{"compound": "gas-phase reaction SnI4 + H2S → SnI3(SH) + HI", "method": "r2SCAN-D4//PBE0-D3(BJ)", "remark": "not checked against measurements", "molar enthalpy of reaction, Δ_rH_m, at 298 K [kJ mol⁻¹]": 44.9}
{"compound": "zinc-blende ZnSe", "space_group": "F-43m", "system": "interstitial Ti", "method": "DD-RSH-CAM", "remark": "a lower state may be missing; a further charge may be stable; this method missed its lab check", "lower limit of the stable charge states [e]": 0.00}
{"compound": "2H-MoS2 (P63/mmc) with Re on 12.5% of the Mo sites (2.3×10²¹ cm⁻³)", "system": "bulk layered crystal, periodic array of neutral dopants, at the undoped r2SCAN+rVV10 lattice, no spin-orbit coupling", "method": "TASK on r2SCAN+rVV10 geometries", "remark": "not checked against measurements", "dopant-induced VB edge shift (host-core reference) [eV]": -0.097, "spectral weight retained by the valence band edge [%]": 98, "Re share of the VB edge [%]": 5.7, "energy shift of the bottom of the conduction band on doping, with the cores of the host atoms lined up [eV]": -0.122, "Bloch spectral weight of the CB edge [%]": 94, "Re character at the bottom of the conduction band [%]": 14}
{"compound": "clean amorphous InGaZnO₄", "system": "O atom (bonded to C and Al, and to Zn of the surface) of intact adsorbed AlMe2(OiPr), adsorbate coverage of 0.86 per nm²", "method": "PBEsol ΔSCF on r2SCAN+rVV10 geometries", "remark": "not checked against measurements; one small patch, and a learned potential made the glass", "O 1s core-level shift with respect to O bound to C and Al in gaseous dimethylaluminum isopropoxide [eV]": 0.43}
{"compound": "bixbyite Y₂O₃", "system": "point defect Mg_{Y}, Wyckoff position 24d, coordinated by 6 O at an average distance of 2.28 Å", "method": "r2SCAN with HSE06 band edges + a polaron self-interaction correction", "remark": "a charge may not be stable; such peaks were too low in GaN; this method missed its lab check on levels", "free-to-bound emission peak (radiative electron capture, initial q = 0) [eV]": 3.21}
{"compound": "amorphous phase of In-Ga-Zn-O with 1:4:1 cation stoichiometry", "system": "Zn atom (neighbours O at 1.91, 1.99 and 2.03 Å; H at 1.72 Å; nearest metal Ga at 3.12 Å; 1.72 Å from the defect) at an O vacancy holding one H (charge +1; as H on metal; the missing O was bonded to 1 In and 2 Ga; nearest metals Zn at 2.0 Å, In at 2.3 Å, Ga at 2.7 Å, Ga at 3.1 Å and Ga at 3.4 Å)", "method": "LAK ΔSCF on r2SCAN geometries", "remark": "not checked against measurements; a learned potential made the glass; includes a lasting rearrangement of the glass; without the cell's charged background, about 0.2 eV higher per unit of positive charge", "E_B(Zn 2p) − ⟨E_B(Zn 2p, defect-free film)⟩ [eV]": 0.11}
{"compound": "O(2×2)/Ru(0001) surface with hcp-site O at 1/4 ML coverage", "system": "O atom (in O2Ru; bonded to Ru, and to Ru of the surface) of reacted RuO4 (split into O2Ru (on Ru) and 2 × O (on Ru)), adsorbate coverage of 0.99 per nm²", "method": "r2SCAN ΔSCF on r2SCAN+rVV10 geometries", "remark": "not checked against measurements; other products may be lower", "ΔBE(O 1s) vs. O bonded to Ru in RuO₄(g) (adsorbate-free surface work function Φ added) [eV]": -4.30, "O 1s BE shift, initial-state part (adsorbate-free surface WF added, reference: O bonded to Ru in gas-phase RuO₄) [eV]": -0.91, "final-state contribution to the O 1s core-level shift relative to O bonded to Ru in gas-phase RuO₄, with the work function of the adsorbate-free surface added [eV]": -3.39}
{"compound": "Rh(111) with adsorbed CF₄", "method": "RPBE//rev-vdW-DF2", "remark": "the same calculation in rev-vdW-DF2 missed its lab check", "binding energy to the surface (negative if bound) [eV]": 0.08, "ΔE_f (vs. HF(g), CH₄(g), H₂(g)) [eV]": 3.06}
{"compound": "subsurface interstitial C under the Ta(110) surface", "system": "1.6 C atoms/nm², most stable site 2.15 to 4.3 Å deep", "method": "rev-vdW-DF2", "remark": "this method missed its lab check on pure metals", "C absorption energy relative to CH₄(g) − 2 H₂(g) (negative if exothermic) [eV]": 0.04, "energy relative to adsorbed C [eV]": -0.03}
{"compound": "solid Bi(Me)3", "system": "molecular crystal, space group P-1, 2 formula units per primitive cell", "method": "rev-vdW-DF2", "remark": "this method missed its lab check on differences between like compounds; this functional's sublimation energies depend on the pseudopotentials", "static energy of sublimation ΔE_sub, phonons and molecular vibrations excluded [kJ mol⁻¹]": 48.0, "heat of sublimation at 298 K [kJ mol⁻¹]": 43.7, "energy required to separate the crystal into isolated molecules frozen at their crystal geometry [kJ mol⁻¹]": 50.0, "molecular relaxation energy (gas-phase minimum minus isolated molecule at its crystal geometry) [kJ mol⁻¹]": -2.1}
{"compound": "a-Al₂O₃ (7.2 OH/nm²)", "system": "surface O atom (bonded to H and Al, and to Si of the adsorbate; 0.1 Å below the adsorbate-free surface's top heavy atom) beside intact adsorbed SiHCl3, adsorbate coverage of 0.90 per nm²", "method": "r2SCAN ΔSCF on r2SCAN+rVV10 geometries", "remark": "its lab check passed, but had no case like this; one small patch, and a learned potential made the glass; the surface is metastable, as it has a lower form; at best metastable, as a reacted form is lower; a bond of the surface opens", "O 1s XPS binding energy referred to the vacuum level of the surface before adsorption and calibrated to a single measured peak [eV]": 538.31, "XPS chemical shift of O 1s from the substrate component [eV]": 2.28, "O 1s initial-state shift vs. the substrate line [eV]": 1.57, "final-state (screening) contribution to the O 1s binding energy shift from the substrate line [eV]": 0.71}
{"compound": "amorphous SiO₂ with one added Rh atom", "system": "+1 charge state, Fermi level at the middle of the gap, averaged over supercells using the most stable site in each", "method": "HSE06 on r2SCAN geometries", "remark": "not checked against measurements; a learned potential made the glass", "E_sol vs. isolated Rh atom [eV]": -1.61}
{"compound": "an adlayer of HCOO on Ir(111)", "system": "1.03 nm² cell", "method": "r2SCAN+rVV10//rev-vdW-DF2", "average formation energy per adsorbate at a coverage of 1.0 nm⁻², relative to gas-phase H₂O, CH₄ and H₂ [eV]": 1.13, "average formation energy per adsorbate at a coverage of 2.9 nm⁻², relative to gas-phase H₂O, CH₄ and H₂ [eV]": 1.06, "average formation energy per adsorbate at a coverage of 4.8 nm⁻², relative to gas-phase H₂O, CH₄ and H₂ [eV]": 1.03, "average formation energy per adsorbate at a coverage of 5.8 nm⁻², relative to gas-phase H₂O, CH₄ and H₂ [eV]": 1.02, "average formation energy per adsorbate at a coverage of 6.8 nm⁻², relative to gas-phase H₂O, CH₄ and H₂ [eV]": 1.02, "average formation energy per adsorbate at a coverage of 7.8 nm⁻², relative to gas-phase H₂O, CH₄ and H₂ [eV]": 1.01}
{"compound": "methyl-terminated OSG (SiCOH) with Me/Si ≈ 0.67 (Si₂₇C₁₈O₄₅H₅₄ cell)", "system": "reaction Si-CH3 + H2 → Si-H + CH4 of one molecule with one Si-CH3 bond, attack at the Si of one SiO3C1 unit, 1.84 Å bond taken as typical, leaving C attached to 3 H and 1 Si at 110°, 110° and 111° to this bond", "method": "transition-state theory on r2SCAN+rVV10", "remark": "not checked against measurements; the glass is a bond-switching model; other bonds change too; may be several orders of magnitude too high; no tunnelling or back reaction", "log10 of the first-order rate constant in s⁻¹ at 25 °C for a molecule adjacent to the bond": -43.2, "base-10 logarithm of the per-bond reaction rate in s⁻¹ under equilibrium with the gas phase (p = 1 bar, T = 25 °C)": -44.5}
{"compound": "amorphous phase of In-Ga-Zn-O with 1:1:4 cation stoichiometry", "system": "Zn atom (bonded to 4 O; 3.65 Å from the defect) at interstitial H (charge -1; as H on metal; nearest metals Zn at 1.7 Å, Zn at 1.7 Å, In at 2.8 Å, Ga at 3.0 Å and Zn at 3.4 Å)", "method": "DFT (r2SCAN)", "remark": "such values missed their lab check; a learned potential made the glass; usually not the lowest form at this charge; the sign means little, as η is near 1", "⁶⁷Zn quadrupole coupling constant (C_Q) [MHz]": -15.7, "EFG asymmetry parameter η": 0.98}
{"compound": "F-43m SiGe with [Sb_Ge] = 1.5×10²¹ cm⁻³ (6.25% of Ge sites)", "system": "ordered alloy, neutral dopants in a periodic supercell, undoped r2SCAN lattice parameters, without SOC", "method": "LAK on r2SCAN geometries", "remark": "the same calculation in HSE06 missed its lab check", "optical effective mass of the undoped host in the rigid-band approximation at the same electron concentration [m_e]": 0.406, "unscreened plasmon energy of the undoped host at matched electron density in the rigid-band approximation (RBA) [eV]": 2.23}
{"compound": "Si substituting for Co at the Σ5 (310)[001] symmetric tilt grain boundary in fluorite CoSi2", "system": "1.12 solute atoms per nm²", "method": "DFT (r2SCAN)", "remark": "not checked against measurements; a lower structure may exist", "segregation energy from the same sort of site in bulk CoSi₂ (negative if bound) at the most stable site [eV]": -1.24}
{"compound": "Sn_Si in CsCl-type RuSi(110) (Ru/Si termination, site depth 2.1 Å)", "method": "r2SCAN+rVV10 on rescaled rev-vdW-DF2 geometries", "remark": "the same calculation in rev-vdW-DF2 missed its lab check on pure metals", "E_sub (Sn replacing Si, solid α-Sn and solid Si references) [eV]": 2.32, "E_segr from a like site at 4.2 Å depth to this site (negative if exothermic) [eV]": 0.01}
{"compound": "the reaction AlH(CH3)Cl* → AlH(CH3)* + Cl* on Al-terminated γ-TiAl(110)", "method": "r2SCAN+rVV10//rev-vdW-DF2", "remark": "the same calculation in rev-vdW-DF2 missed its lab check; the slab's lower magnetic state isn't used", "energy barrier for the surface reaction from the adsorbed initial state [eV]": 0.28, "energy of the activated complex relative to the reactant in the gas phase [eV]": -1.72}
{"compound": "antipolar orthorhombic Pbca HfO₂", "system": "-3% biaxial strain relative to the polar phase's (001) plane, lowest-energy orientation for this phase", "method": "DFT (r2SCAN)", "remark": "not checked against measurements", "shortest edge length of the pseudo-cubic unit cell [angstrom]": 4.879, "pseudocubic lattice parameter b_pc, with a_pc ≤ b_pc ≤ c_pc [angstrom]": 5.089, "longest pseudocubic lattice constant [angstrom]": 5.272}
{"compound": "reaction MoOCl4(g) + 6 Si2Cl6(g) + H2(g) → MoSi2(s) + 10 SiCl4(g) + H2O(g)", "method": "rev-vdW-DF2", "remark": "this method missed its lab check, putting depositions too far uphill", "electronic energy of reaction [eV]": -4.10, "Gibbs free energy of reaction at 200 °C and 1 bar partial pressure of each gas [eV]": -5.51, "Gibbs free energy of reaction at 300 °C and 1 bar partial pressure of each gas [eV]": -5.79, "Gibbs free energy of reaction at 400 °C and 1 bar partial pressure of each gas [eV]": -6.05}
{"compound": "NH₃ on Si-terminated TaSi₂(101̄2)", "method": "r2SCAN+rVV10//rev-vdW-DF2", "remark": "the same calculation in rev-vdW-DF2 missed its lab check on binding energies", "Gibbs adsorption energy within the harmonic approximation at 200 °C and 10 Pa [eV]": 0.22, "Gibbs adsorption energy within the harmonic approximation at 300 °C and 10 Pa [eV]": 0.45, "Gibbs adsorption energy within the harmonic approximation at 400 °C and 10 Pa [eV]": 0.68}
{"compound": "Cu", "space_group": "Fm-3m", "system": "free-standing 1.86 nm thick (111) film, 9 atomic layers, with 9 H atoms/nm² adsorbed in an ordered layer on the top face, 300 K, current along [10-1]", "method": "DFT (r2SCAN)", "remark": "not checked against measurements", "conductance per unit width in the ballistic limit (Fermi energy shifted by -0.2 eV) [G₀/nm]": 19.7, "conductance per unit width in the ballistic limit (Fermi energy shifted by -0.1 eV) [G₀/nm]": 19.4, "conductance per unit width in the ballistic limit (Fermi energy shifted by +0.1 eV) [G₀/nm]": 18.8, "conductance per unit width in the ballistic limit (Fermi energy shifted by +0.2 eV) [G₀/nm]": 19.2}
{"compound": "3C-SiC", "space_group": "No. 216", "system": "point defect Se_{C}, 1 × 10²⁰ cm⁻³ defects in the +1 charge state, 1 unpaired electron each, excluding scattering by free carriers", "method": "HSE06 (partly with r2SCAN force constants) + T-matrix and Boltzmann transport", "remark": "the same calculation in r2SCAN missed its lab check on dopants that give free carriers; the defect's scattering is probably a little low; leaves out scattering by the defect's spin or reorientation", "average phonon-defect scattering rate at 2 THz [ns⁻¹]": 0.52, "average phonon-defect scattering rate at 3 THz [ns⁻¹]": 4.2, "average phonon-defect scattering rate at 4 THz [ns⁻¹]": 35, "average phonon-defect scattering rate at 6 THz [ns⁻¹]": 240, "average phonon-defect scattering rate at 8 THz [ns⁻¹]": 98, "average phonon-defect scattering rate at 12 THz [ns⁻¹]": 99}
{"compound": "amorphous phase of In-Ga-Zn-O with 1:3:6 cation stoichiometry", "system": "O atom (bonded to 4 Zn; 2.88 Å from the defect) at an O vacancy holding two H (charge 0; as two H on metals; the missing O was bonded to 1 In, 1 Ga and 2 Zn; nearest metals Ga at 1.8 Å, Zn at 1.8 Å, Zn at 2.5 Å, In at 2.9 Å and Zn at 3.5 Å)", "method": "LAK on r2SCAN geometries", "remark": "such values missed their lab check; a learned potential made the glass; includes a lasting rearrangement of the glass", "NQCC C_Q for ¹⁷O [MHz]": 1.54}
{"compound": "Ag", "space_group": "No. 225", "system": "coherent twin boundary with (111) as the twin plane, 2% in-plane biaxial tension (strain)", "method": "RPBE on r2SCAN geometries", "remark": "not checked against measurements", "fault energy per unit area [mJ/m²]": 8.2}
{"compound": "gas-phase dissociation InMePh⁻ → InMe + Ph⁻", "method": "ωB97M-V//ωB97X-D3(BJ)", "remark": "not checked against measurements", "energy change on dissociation at 0 K [eV]": 1.98}
{"compound": "amorphous phase of In-Ga-Zn-O with 2:1:3 cation stoichiometry", "system": "O atom (of a hydroxyl; neighbours Zn at 2.00 Å (which has 4 O), In at 2.14 Å (5 O), In at 2.15 Å (5 O); H at 0.980 Å; 0.98 Å from the defect) at an O vacancy holding two H (charge +2; as one H on metal and a hydroxyl; the missing O was bonded to 1 In and 3 Zn; nearest metals Zn at 1.7 Å, Zn at 2.2 Å, Zn at 2.2 Å, In at 2.5 Å and Zn at 3.0 Å)", "method": "DFT (r2SCAN)", "remark": "such values missed their lab check; a learned potential made the glass", "NQCC C_Q for ¹⁷O [MHz]": -5.53, "EFG asymmetry parameter η": 0.11}
{"compound": "Si2N2O", "space_group": "Cmc21", "system": "Zn on Si's site, charge -1, spin 1/2, about C1 symmetry, nucleus: O with 2 Si at 1.62 to 1.63 Å, 2.66 Å from the atom with the most spin", "method": "r2SCAN on HSE06 geometries", "remark": "in a test radical the isotropic part was over 25% off the all-electron value", "¹⁷O Fermi contact term [MHz]": -8.91, "anisotropic ¹⁷O hyperfine coupling constant b (A∥ = a + 2b) [MHz]": -3.51}
{"compound": "polar orthorhombic (Pca21) ZrO2 with Al on 6.25% of the cation sites, Y on 6.25% of the cation sites and compensating vacancies on 3.12% of the O sites", "system": "stress-free, one quasi-random Zr28Al2Y2O62 cell, single domain, axis 1 the long one and 3 along the polarization as counted from fluorite", "method": "DFT-LDA", "remark": "not checked against measurements; a more distorted form of the stress-free polar phase is lower", "d33 [pm/V]": -5.8, "d31 [pm/V]": -1.0, "d32 [pm/V]": -1.9, "d15 [pm/V]": -2.3, "d24 [pm/V]": 11.7, "substrate-clamped piezoelectric response d33,f along c [pm/V]": -6.72}
{"compound": "reaction H₂O₂(g) + e⁻ → OH⁺(g) + OH⁻(g) + e⁻", "system": "parent molecule: hydrogen peroxide", "method": "ωB97M-V//ωB97X-D3(BJ)", "remark": "not checked against measurements", "E_th (thermochemical, 0 K) [eV]": 13.34}
{"compound": "amorphous phase of In-Ga-Zn-O with 2:1:1 cation stoichiometry", "system": "In atom (bonded to 4 O and 1 H; to 5 O without the defect; 1.92 Å from the defect) at an O vacancy holding one H (charge -1; as H on metal; the missing O was bonded to 3 In and 1 Zn; nearest metals Zn at 1.8 Å, In at 2.2 Å, In at 2.7 Å, In at 2.8 Å and In at 3.4 Å)", "method": "DFT (r2SCAN)", "remark": "not checked against measurements; a learned potential made the glass; it may ionize in a larger cell; metals trap two of the electrons, and in HSE06 such forms are almost never as stable as charge +1; without the cell's charged background, about 0.2 eV higher per unit of positive charge; with the core hole its sign may differ", "initial-state ΔBE(In 1s) vs. the In mean in the defect-free film [eV]": 0.20, "In 1s binding energy shift without final-state effects, relative to the same atom in the absence of the defect [eV]": 0.32}